DFT results

[ωB97M-V//r²SCAN+rVV10 with a CCSD(T) cluster correction] Si(100) (2×1) reconstructed surface with every dimer atom capped by one H, reaction PH3 → PH2* + H* (opening one of the surface's Si-Si bonds), A = 1.18 nm² per cell (remark: r2SCAN+rVV10 missed its lab check on barriers): apparent barrier (transition state vs. separated reactants) = 1.52 eV
[rev-vdW-DF2 on r²SCAN+rVV10 geometries] Si₃₆O₇₅H₆ model of amorphous SiO₂ with a 1:6 OH-to-Si ratio, reaction Si-O + HF → Si-F + H-O of one molecule with one Si-O bond, a single 1.62 Å bond, picked for its low product energy, between the attacked Si (bound to 4 O) and the leaving O (bound to 2 Si, bond angle 138°) (remark: barely checked against measurements; the glass is a bond-switching model; probably about 0.2 eV too low, to judge by coupled cluster on molecules): reaction barrier measured from the free molecule and the empty glass = 0.75 eV, ETS − E(lowest state of the molecule beside the bond) = 1.29 eV
[rev-vdW-DF2//r²SCAN+rVV10] bare W(110) surface, reaction HfCp(NMe2)3 → C11H22HfN3* + H* (by C-H scission; HfCp(NMe2)3 = (cyclopentadienyl)tris(dimethylamido)hafnium) at a full inhibitor layer of 1,3-dimethylimidazol-2-ylidene (bound by IMe → C5H7N2* + ½ H2; 3.4 per nm²), less one molecule per cell,, A = 1.48 nm² per cell (remark: not checked against measurements): apparent barrier (transition state vs. separated reactants) = -0.40 eV, change in transition-state energy on inhibition, inhibited minus uninhibited, most favourable site on each surface = 2.27 eV, reaction energy from the separated reactants to the adsorbed products = -1.41 eV
[r²SCAN+rVV10] bare TiN(100) slab, reaction [CH3S]* + Ru(tmm)(CO)3 → [CH3S]Ru(tmm)(CO)2* + CO (Ru(tmm)(CO)3 = tricarbonyl(trimethylenemethane)ruthenium) at a full inhibitor layer of methanethiol (bound by MeSH → CH3S* + ½ H2; 6.2 per nm²), less one molecule per cell,, A = 1.78 nm² per cell (remark: not checked against measurements; an unconfirmed saddle): apparent barrier (transition state vs. separated reactants) = 1.50 eV, reaction barrier from the adsorbed state = 1.85 eV
[r²SCAN+rVV10] Si₂N₂O in non-crystalline form, reaction Si-N + NH3 → Si-NH2 + H-N of one molecule with one Si-N bond, for one 1.79 Å Si–N bond chosen for its low-energy transition state, attacked Si coordinated by 4 N, leaving N by 3 Si, Si–N–Si angles 93° and 156° to that bond (remark: barely checked against measurements; a learned potential made the glass; probably about 0.2 eV too low, to judge by coupled cluster on molecules): reaction barrier measured from the free molecule and the empty glass = 0.04 eV, ETS − E(lowest state of the molecule beside the bond) = 0.45 eV
[PBE0-D3(BJ) on r²SCAN+rVV10 geometries] organosilicate glass (SiCOH) with CH2 as a quarter of its bridges (modelled as Si32C16O48H32), reaction Si-C + HF → Si-F + H-C of one molecule with one Si-C bond, at one 1.86 Å bond picked for a low transition state, with the attacked Si bonded to 2 O and 2 C, and the leaving C to 2 H and 2 Si at angles of 105°, 106° and 126° to the bond (remark: barely checked against measurements; the glass is a bond-switching model; probably about 0.2 eV too low, to judge by coupled cluster on molecules): reaction barrier measured from the free molecule and the empty glass = 1.34 eV, ETS − E(lowest state of the molecule beside the bond) = 1.63 eV
[optB88-vdW//r²SCAN+rVV10] a-Si₃N₄ with 4.3 NH₂/nm² and 4.3 NH/nm², reaction N-H* + WCl5 → N-WCl4* + HCl, A = 1.16 nm² per cell (remark: r2SCAN+rVV10 missed its lab check on barriers; its edge-sharing tetrahedra may be unusually reactive; one patch of a glass that a learned potential made; other bonds change too; the slab has a lower form): apparent barrier (transition state vs. separated reactants) = -1.49 eV
[optB88-vdW//r²SCAN+rVV10] bare Cu(111) surface, reaction [C6H5S]* + HfCl4 → Cl* + [C6H5S]HfCl3 at a full inhibitor layer of benzenethiol (bound by PhSH → C6H5S* + ½ H2; 5.4 per nm²), less one molecule per cell,, A = 1.48 nm² per cell (remark: not checked against measurements; from a constrained structure, not a true saddle; the products lie above the transition state; the top may be a constrained point on the way into the layer): apparent barrier (transition state vs. separated reactants) = 0.69 eV
[r²SCAN+rVV10] densified amorphous SiO2, reaction Si-O + H2O → Si-OH + H-O of one molecule with one Si-O bond, mean over 3 typical bonds (remark: barely checked against measurements; the glass is a bond-switching model; probably about 0.2 eV too low, to judge by coupled cluster on molecules; at some sites the attacked bond doesn't fully break): reaction barrier measured from the free molecule and the empty glass = 1.57 eV
[r²SCAN on r²SCAN+rVV10 geometries] phosphosilicate glass with one P to eight Si (modelled as Si32P4O74), reaction P-O + NH3 → P-NH2 + H-O of one molecule with one P-O bond, at one 1.58 Å bond picked for a low product, with the attacked P bonded to 4 O, and the leaving O to 1 P and 1 Si at an angle of 147° to the bond (remark: barely checked against measurements; the glass is a bond-switching model; probably about 0.2 eV too low, to judge by coupled cluster on molecules; the highest of 2 saddles; the H passes by way of another atom; a higher saddle may lie on the way): reaction barrier measured from the free molecule and the empty glass = 1.36 eV
[PBE0-D3(BJ) on r²SCAN+rVV10 geometries] amorphous SiOCN network in which 11% of the atoms are hydrogen (simulation cell Si₄₀O₄₀N₁₈C₁₀H₁₄), reaction Si-C + HF → Si-F + H-C of one molecule with one Si-C bond, scission of a representative 1.84 Å bond, with 1 O and 3 C around the attacked silicon and 2 H and 2 Si around the leaving carbon, whose other bonds lie 105°, 109° and 114° from it (remark: barely checked against measurements; the glass is a bond-switching model; probably about 0.2 eV too low, to judge by coupled cluster on molecules): reaction barrier measured from the free molecule and the empty glass = 1.77 eV, ETS − E(lowest state of the molecule beside the bond) = 1.12 eV
[r²SCAN+rVV10] amorphous WO₃ slab with a surface OH density of 4.1 per nm², modeling the native oxide on tungsten, reaction O-H* + Hf(NMe2)4 → O-Hf(NMe2)3* + HNMe2 (Hf(NMe2)4 = tetrakis(dimethylamido)hafnium) at a full inhibitor layer of acetic acid (bound by AcOH + OH* → C2H3O2* + H2O; 3.4 per nm²), A = 1.46 nm² per cell (remark: not checked against measurements; from a constrained structure, not a true saddle; may be too low, as electrons probably enter the slab's coarsely sampled conduction band; one patch of a glass that a learned potential made; the true top may be higher): apparent barrier (transition state vs. separated reactants) = -0.87 eV, reaction barrier from the adsorbed state = 0.82 eV, change in transition-state energy on inhibition, inhibited minus uninhibited, most favourable site on each surface = 0.53 eV
[rev-vdW-DF2//r²SCAN+rVV10] model native oxide of Mo: a-MoO₃, 4.1 OH nm⁻², reaction [C6H6N]* + MoCl5 → Cl* + [C6H6N]MoCl4 at a full inhibitor layer of aniline (bound by aniline + OH* → C6H6N* + H2O; 2.7 per nm²), less one molecule per cell,, A = 1.46 nm² per cell (remark: not checked against measurements; a structure isn't fully relaxed; an inhibitor lifts off the surface, over an unknown barrier; from a constrained structure, not a true saddle; its electronic state is in doubt; one patch of a glass that a learned potential made): apparent barrier (transition state vs. separated reactants) = -0.61 eV, reaction barrier from the adsorbed state = 1.05 eV
[optB88-vdW//r²SCAN+rVV10] molybdenum (110) surface with an ordered (2×1) oxygen adlayer in three-fold hollows at half-monolayer coverage, reaction Hf(NMe2)4 → C8H23HfN4* + H* (by C-H scission, with the H going to the surface's O; Hf(NMe2)4 = tetrakis(dimethylamido)hafnium), A = 1.12 nm² per cell (remark: r2SCAN+rVV10 missed its lab check on barriers; crowded by its periodic images; other bonds change too): apparent barrier (transition state vs. separated reactants) = -1.65 eV
[rev-vdW-DF2//r²SCAN+rVV10] a-TiO₂ with a surface OH coverage of 4.1 per nm², reaction MoCl5 → MoCl4* + Cl* at a full inhibitor layer of butanethiol (bound by BuSH + OH* → C4H9S* + H2O; 2.7 per nm²), less one molecule per cell,, A = 1.46 nm² per cell (remark: not checked against measurements; from a constrained structure, not a true saddle; one patch of a glass that a learned potential made; the top may be a constrained point on the way into the layer): apparent barrier (transition state vs. separated reactants) = -0.35 eV, change in transition-state energy on inhibition, inhibited minus uninhibited, most favourable site on each surface = 0.76 eV
[optB88-vdW//r²SCAN+rVV10] amorphous HfO2 with 6.7 OH per nm², reaction [C6H13S]* + HfCp(NMe2)3 → NMe2* + [C6H13S]Hf(C5H5)(NMe2)2 (HfCp(NMe2)3 = (cyclopentadienyl)tris(dimethylamido)hafnium) at a full inhibitor layer of hexanethiol (bound by HexSH + OH* → C6H13S* + H2O; 4.2 per nm²), less one molecule per cell,, 1.19 nm² cell (remark: not checked against measurements; from a constrained structure, not a true saddle; one patch of a glass that a learned potential made): apparent barrier (transition state vs. separated reactants) = 0.48 eV, reaction barrier from the adsorbed state = 1.73 eV
[PBE0-D3(BJ) on r²SCAN+rVV10 geometries] GeS₂ in non-crystalline form, reaction S-S + HF → S-F + H-S of one molecule with one S-S bond, averaged over 3 representative bonds (remark: barely checked against measurements; a learned potential made the glass; probably about 0.2 eV too low, to judge by coupled cluster on molecules; many such bonds gave no path; at some sites a higher saddle may lie on the way): reaction barrier measured from the free molecule and the empty glass = 2.56 eV, ETS − E(lowest state of the molecule beside the bond) = 2.86 eV
[r²SCAN on r²SCAN+rVV10 geometries] Si₃₀B₈O₇₂ glass (a borosilicate with cation ratio B:Si = 4:15), reaction B-O + H2O → B-OH + H-O of one molecule with one B-O bond, at a representative 1.36 Å B–O bond, attacked B coordinated by 3 O, leaving O by 1 B and 1 Si, B–O–Si angle 125° (remark: barely checked against measurements; the glass is a bond-switching model; probably about 0.2 eV too low, to judge by coupled cluster on molecules): reaction barrier measured from the free molecule and the empty glass = 0.84 eV, ETS − E(lowest state of the molecule beside the bond) = 1.11 eV
[r²SCAN+rVV10] non-crystalline SiC hydrogenated to 42 at.% H (cell formula Si₄₀C₄₄H₆₀), reaction Si-CH3 + H2O → Si-OH + CH4 of one molecule with one Si-CH3 bond, for cleavage of one typical Si–C bond of length 1.89 Å, Si center bound to 4 C, departing C bound to 3 H and 1 Si, angles at C of 104°, 109° and 122° to the bond (remark: barely checked against measurements; the glass is a bond-switching model; probably about 0.2 eV too low, to judge by coupled cluster on molecules): reaction barrier measured from the free molecule and the empty glass = 1.98 eV, ETS − E(lowest state of the molecule beside the bond) = 2.41 eV
[optB88-vdW//r²SCAN+rVV10] hydroxylated monoclinic ZrO2(-111), with 4.5 bridging OH per nm², reaction O-[C3H9Si]* + MoCl5 → O-MoCl4* + [C3H9Si]Cl at a full inhibitor layer of (dimethylamino)trimethylsilane (bound by SiMe3(NMe2) + H* → SiC3H9* + C2H7N; 3.0 per nm²), 1.33 nm² cell (remark: not checked against measurements; a higher saddle may lie on the way; a surface atom is drawn up, over an unknown barrier; an unconfirmed saddle; other bonds change too): apparent barrier (transition state vs. separated reactants) = 0.09 eV, reaction barrier from the adsorbed state = 0.65 eV
[r²SCAN+rVV10] hydrogenated amorphous silicon nitride (SiN:H) with 20% H (modelled as Si44N62H26), reaction Si-N + H2 → Si-H + H-N of one molecule with one Si-N bond, at one 1.75 Å bond picked for a low transition state, with the attacked Si bonded to 4 N, and the leaving N to 3 Si at angles of 116° and 133° to the bond (remark: barely checked against measurements; the glass is a bond-switching model; other bonds change too; probably about 0.2 eV too low, to judge by coupled cluster on molecules; the attacked bond doesn't fully break): reaction barrier measured from the free molecule and the empty glass = 1.22 eV, ETS − E(lowest state of the molecule beside the bond) = 1.17 eV
[r²SCAN on r²SCAN+rVV10 geometries] carbon-doped oxide (SiCOH) with one CH3 for every three Si (amorphous Si₃₀C₁₀O₅₅H₃₀ model), reaction Si-CH3 + HF → Si-F + CH4 of one molecule with one Si-CH3 bond, scission of a representative 1.84 Å bond, with 3 O and 1 C around the attacked silicon and 3 H and 1 Si around the leaving carbon, whose other bonds lie 111°, 111° and 111° from it (remark: barely checked against measurements; the glass is a bond-switching model; probably about 0.2 eV too low, to judge by coupled cluster on molecules): reaction barrier measured from the free molecule and the empty glass = 1.48 eV, ETS − E(lowest state of the molecule beside the bond) = 1.93 eV
[optB88-vdW//r²SCAN+rVV10] amorphous Al2O3 with 7.2 OH per nm², reaction HexSH → C6H13S* + H* (by S-H scission; HexSH = hexanethiol), 1.11 nm² cell (remark: r2SCAN+rVV10 missed its lab check on barriers; one patch of a glass that a learned potential made; the slab has a lower form): apparent barrier (transition state vs. separated reactants) = -0.50 eV
[r²SCAN+rVV10] amorphous SiBCN network in which 8% of the atoms are hydrogen (simulation cell Si₂₈B₂₄N₅₄C₈H₁₀), reaction Si-C + H2 → Si-H + H-C of one molecule with one Si-C bond, one 1.82 Å bond picked for low TS energy, with 3 N and 1 C on the attacked Si and 1 B and 2 Si on the leaving C, whose other bonds make 106° and 133° with the reacting bond (remark: barely checked against measurements; the glass is a bond-switching model; other bonds change too; this glass's gap and easiest reactions may be those of defects; probably about 0.2 eV too low, to judge by coupled cluster on molecules; the attacked bond doesn't fully break; counted from a lower form of the glass): reaction barrier measured from the free molecule and the empty glass = 1.35 eV
[rev-vdW-DF2//r²SCAN+rVV10] bare Pt(111) surface, reaction HfCl4 → HfCl3* + Cl* at a full inhibitor layer of bis(dimethylamino)dimethylsilane (bound by SiMe2(NMe2)2 → SiC6H17N2* + ½ H2; 1.2 per nm²), less one molecule per cell,, A = 1.67 nm² per cell (remark: not checked against measurements; an unconfirmed saddle): apparent barrier (transition state vs. separated reactants) = -1.60 eV, reaction barrier from the adsorbed state = 0.38 eV, change in transition-state energy on inhibition, inhibited minus uninhibited, most favourable site on each surface = -0.39 eV
[ωB97M-V//r²SCAN+rVV10] a-Ta₂O₅ with a surface OH coverage of 4.7 per nm², reaction Hf(NEtMe)4 → Hf(NEtMe)3* + NEtMe* (Hf(NEtMe)4 = tetrakis(ethylmethylamido)hafnium), A = 1.27 nm² per cell (remark: r2SCAN+rVV10 missed its lab check on barriers; one patch of a glass that a learned potential made; other bonds change too; the slab has a lower form): apparent barrier (transition state vs. separated reactants) = -1.49 eV
[rev-vdW-DF2 on r²SCAN+rVV10 geometries] a-SiCN:H (39 at.% H, Si₃₆N₂₂C₂₈H₅₄), reaction Si-H + H2O → Si-OH + H2 of one molecule with one Si-H bond, minimum encountered when sampling such bonds (remark: barely checked against measurements; the glass is a bond-switching model; probably about 0.2 eV too low, to judge by coupled cluster on molecules): reaction barrier measured from the free molecule and the empty glass = 1.08 eV